DFT results

With r²SCAN, we obtain for rhombohedral BaY(BO3)2 (R-3) a site moments (O) of 0.11 μB.
Calculations on hexagonal LaPd2Bi (P63/mmc) with r²SCAN yield a volume of 23.0 Å³ per atom.
Calculations on orthorhombic calcium sulphite (Ama2) with r²SCAN yield a mean Bader charge (Ca) of 1.66 e, a mean Bader charge (S) of 2.59 e and a mean Bader charge (O) of -1.42 e.
Calculations on hexagonal mercury(II) sulfide (P63/m) with r2SCAN+rVV10 yield a nearest neighbours (Hg–S) of 2.43 Å.
With r2SCAN+U, we obtain for K3Mn2O8 (C2/m) a states at the Fermi level per eV per atom of its element (Mn 3d) of 0.76 and a states at the Fermi level per eV per atom of its element (O 2p) of 0.28.
With r2SCAN+rVV10, we obtain for C14H15O22S4Sc3 (P-1) a shear modulus of 18.2 GPa, a Young's modulus of 45.5 GPa, a Poisson ratio of 0.25, a density of 2.18 g/cm³, a hydrostatic bulk modulus of 29.1 GPa and a universal anisotropy index of 2.2.
Calculations on monoclinic RbSr2PuBr8 (P2/m) with r2SCAN+rVV10 shifted to the HSE06 gap yield a refractive index at 589 nm (at 15° from c) of 1.67, a refractive index at 589 nm (at 15° from a) of 1.69 and a refractive index at 589 nm (along b) of 1.71.
With r²SCAN, we obtain for trigonal CsTlSiF6 (P312) a mean electron effective mass of 1.10 electron masses.